IrP<sub>3</sub>O<sub>9</sub>(010) surface (No. 2), half a layer of O termination above half a layer of Ir, half a layer of O and O by DFT-r2SCAN => tensile surface stress averaged over directions 0.0 N/m
GaInPd<sub>4</sub>La<sub>2</sub>(10-12) surface (No. 164), Pd termination above LaPd by DFT-r2SCAN => tensile surface stress averaged over directions 0.7 N/m
Yb<sub>2</sub>O<sub>2</sub>Se(01-11) surface (No. 164), O termination above Yb by DFT-r2SCAN => tensile surface stress averaged over directions 1.8 N/m
AlB2-type HfB2 (P6/mmm), (10-11) surface, ending in B over Hf by DFT-r2SCAN => tensile surface stress averaged over directions 2.9 N/m